[RPBE at r2SCAN's lattice] gallium(III) nitride, Be interstitial paired with Zn incorporated on the Ga sublattice (Beᵢ–Zn_{Ga}), Cs geometry, charge q = +1: mean distance from Be to 2 N neighbours (for the defect's Be) = 1.659 Å